Calculated properties

We ran r2SCAN on Sr4Zr3TiO12 (#2) (T/K = 300) and found that its phonon frequency at 50% of cumulative κ_lat (grain size 100 nm) is 144 cm^-1 and its phonon frequency at 90% of cumulative κ_lat (grain size 100 nm) is 354 cm^-1.
When MgZrCr (#129) is calculated with r2SCAN+SOC, the MAE density is -0.10 MJ/m³ and the MAE is -0.037 meV per magnetic atom.
When Mo2NiIr (#25) is calculated with r2SCAN, the shear modulus G is 136 GPa, the modulus of elasticity in tension is 353 GPa, the Poisson's ratio σ is 0.30, the crystal density is 13.2 g/cm³, the bulk modulus B is 292 GPa and the universal anisotropy index (5G_V/GR + KV/KR − 6) is 0.29.
We ran r2SCAN+SOC on C28H20Fe2N4O20Sr (#2) and found that its MAE density is 0.021 MJ/m³ and its MAE is 0.051 meV per magnetic atom.
Experiment gives RuGa2 (Fddd) an optical gap of 0.85 eV (300 K, direct). When RuGa2 (#70) is calculated with GW (G₀W₀@HSE06), the calculated E_gap is 0.55 eV.
We ran r2SCAN on Fe2Pt6Au (#12) and found that its main component Vzz of the EFG tensor at Au is -12.1 ×10²¹ V/m², its EFG asymmetry parameter η at the Au site is 0.15, its abs(CQ) for Au is 161 MHz and its highest ν_NQR(Au) is 80.6 MHz.
We ran r2SCAN+U shifted to the HSE06 gap on CaMoO3 (#2) and found that its refractive index at 589 nm is 2.41.
When a v_O center in La2ScAlO6 (#14) (4e (0.19, 0.01, 0.26)) is calculated with r2SCAN with HSE06 band edges, the double acceptor level (-/2-) below Ec is 0.24 eV.
When CoRhCuGe (F-43m) is calculated with r2SCAN, the highest magnon speed is 98 km s⁻¹.
When Dy2Tl (#59) is calculated with r2SCAN, the E above hull is 19 meV/atom.
We ran r2SCAN+SOC on sodium hexachloromolybdate(III) (#163) and found that its orbital contribution to the Cl magnetic moment with spins oriented along the c axis is 0.002 Bohr magnetons and its Cl orbital magnetic moment (spin quantization axis along [1 −1 0]) is 0.002 Bohr magnetons.
When a tetragonal MnIr(110)/tetragonal TaP(001) stack is calculated with r2SCAN+rVV10 (remark: the work of separation and contact potential missed their lab checks), the work of interfacial separation is 3.62 J/m² and the contact potential difference (CPD) is 0.42 eV.
When Sb(0001) on ThO2(110) (fluorite structure) is calculated with r2SCAN+rVV10, the equilibrium interfacial distance d0 is 3.14 Å.
When Nb2NiSe2S4 (#12) is calculated with r2SCAN+SOC (remark: The undoped crystal's own electrons and holes change the coefficient by 10 μV/K or more up to 10²¹ per cm³ at 300 K, up to 10²¹ at 600 K and up to 10²¹ at 900 K, and the second set's often at heavier doping and lower temperature too. Those values, of which some even have their sign reversed, hang on the overlap, and on giving electrons and holes the same relaxation time. r2SCAN can close a real gap. HSE06 gives these bands no gap), the thermopower S at 300 K (undoped, direction of third-highest electrical conductivity) is 7 μV K⁻¹, the thermopower S at 600 K (undoped, direction of third-highest electrical conductivity) is -12 μV K⁻¹ and the thermopower S at 900 K (undoped, direction of third-highest electrical conductivity) is -29 μV K⁻¹.
We ran r2SCAN on MgAu2Zn2Ga2 (C2/m) and found that its abs(CQ) for Au is 127 MHz and its highest ν_NQR(Au) is 63.5 MHz.
We ran r2SCAN on NbNiRuRh (#47) (remark: metallic, and in good metals electrons carry most of the heat) and found that its Pugh ratio (K/G) is 1.99, its longitudinal speed of sound is 6.35 km s⁻¹, its transverse acoustic velocity is 3.48 km s⁻¹, its average elastic wave velocity vm is 3.88 km s⁻¹, its Debye temperature TD is 483 K and its minimum lattice contribution to the thermal conductivity is 1.3 W/(m K).